Simulation summary

Compound & Symmetry & Functional & Remark & Result \\
\hline
K3SbSe3 & P213 & r²SCAN+rVV10 & - & phonon cutoff frequency 227 cm⁻¹; highest LO phonon frequency at Γ 227 cm⁻¹; average phonon frequency 112 cm⁻¹; equivalent Debye temperature for the first phonon frequency moment 215 K; largest phonon DOS gap 39 cm⁻¹; ZPVE 20.8 meV per atom \\
Ag2InAlTe4 & I-4 & r²SCAN+rVV10 & - & phonon cutoff frequency 317 cm⁻¹; highest LO phonon frequency at Γ 314 cm⁻¹; average phonon frequency 123 cm⁻¹; equivalent Debye temperature for the first phonon frequency moment 236 K; largest phonon DOS gap 114 cm⁻¹; ZPVE 22.9 meV per atom \\
MnHfSe4 & P2/m & r²SCAN+rVV10 & may be too low, without LO-TO splitting & phonon cutoff frequency 274 cm⁻¹ \\
Y2AlVO6 & P21/c & r²SCAN+U & - & phonon cutoff frequency 722 cm⁻¹; average phonon frequency 377 cm⁻¹; equivalent Debye temperature for the first phonon frequency moment 724 K; largest phonon DOS gap 31 cm⁻¹; ZPVE 70.2 meV per atom; c$_{v}$ at 298 K 0.531 J/g·K \\